Calculations on VTi₂ZrSi₄ (Pmmm) (external pressure of 3 GPa) with r2SCAN yield a lattice constant a of 3.586 Å, a lattice parameter b of 4.293 Å, a unit-cell edge length c of 7.569 Å, a density ρ of 4.991 g/cc, an average nearest-neighbour interatomic distance of 2.570 Å and a minimum distance from Si to its nearest neighbors of 2.525 Å.
Calculations on Ga₂InSc₃N₆ (Cm) (biaxially strained by -0.75% in the (001) plane) with PBEsol yield a lattice constant a of 16.00 Å, a lattice parameter b of 3.126 Å, a unit-cell edge length c of 5.444 Å, a density ρ of 6.109 g/cc, an average nearest-neighbour interatomic distance of 2.171 Å and a minimum distance from Ga to its nearest neighbors of 2.134 Å.
With PBE+U, we obtain for V₃RbF₁₀ (Pmma) a lattice constant a of 7.852 Å, a lattice parameter b of 7.414 Å and a unit-cell edge length c of 6.601 Å.
With PBEsol, we obtain for ordered Hf₀.₅Zr₀.₅O₂ (I4₁/a) a lattice constant a of 5.048 Å, a unit-cell edge length c of 10.31 Å, a density ρ of 8.439 g/cc and an average nearest-neighbour interatomic distance of 2.060 Å.
With r2SCAN, we obtain for Ti₂WHfO₈ (Cmmm) a lattice constant a of 6.607 Å, a lattice parameter b of 6.670 Å, a unit-cell edge length c of 6.099 Å, a density ρ of 7.242 g/cc, an average nearest-neighbour interatomic distance of 1.982 Å and a minimum distance from O to its nearest neighbors of 1.965 Å.
With PBE, we obtain for Ga5AlP4As2 (P3m1) (+1.6% uniaxial strain along [11-20]) a lattice constant a of 3.950 Å, a unit-cell edge length c of 19.60 Å, a density ρ of 4.030 g/cc, an average nearest-neighbour interatomic distance of 2.376 Å, a minimum distance from Al to its nearest neighbors of 2.421 Å and a maximum first-shell Al–neighbour separation r_max of 2.533 Å.
Calculations on AlAuY₂Se₅ (P3m1) with rev-vdW-DF2 yield a lattice constant a of 4.040 Å, a unit-cell edge length c of 15.65 Å, a density ρ of 5.980 g/cc and an average nearest-neighbour interatomic distance of 2.709 Å.
With PBE, we obtain for In₆Fe₄Ho (I4̄2m) a lattice constant a of 6.804 Å and a unit-cell edge length c of 9.787 Å.
With PBEsol, we obtain for HfAl (P-6m2) a lattice constant a of 3.024 Å, a unit-cell edge length c of 4.822 Å, a density ρ of 8.934 g/cc, an average nearest-neighbour interatomic distance of 2.977 Å, a minimum distance from Hf to its nearest neighbors of 2.977 Å and a maximum first-shell Hf–neighbour separation r_max of 3.024 Å. Experimentally, HfAl (Bf type, Cmcm) has a density of 8.97 g/cm³ (powder, directly measured density).
Calculations on InMnZrF7 (Cmcm) with PBE+U yield a lattice constant a of 6.775 Å, a lattice parameter b of 11.14 Å and a unit-cell edge length c of 8.375 Å.
Calculations on PbBr2 (P42/mnm) (-0.5% biaxial strain in the (001) plane) with PBEsol yield a lattice constant a of 7.015 Å, a unit-cell edge length c of 4.545 Å, a density ρ of 5.450 g/cc, an average nearest-neighbour interatomic distance of 2.992 Å, a minimum distance from Br to its nearest neighbors of 2.992 Å and a maximum first-shell Br–neighbour separation r_max of 3.006 Å. In experiments on unstrained PbBr2 (Pnma), the density is 6.67 g/cm³ (given as specific gravity).
With PBEsol, we obtain for Ga₃PSb₂ (P3m1) (uniaxial strain ∥ [112̄0]: +3%) a lattice constant a of 4.170 Å, a unit-cell edge length c of 10.18 Å, a density ρ of 5.143 g/cc, an average nearest-neighbour interatomic distance of 2.498 Å, a minimum distance from Sb to its nearest neighbors of 2.595 Å and a maximum first-shell Sb–neighbour separation r_max of 2.652 Å.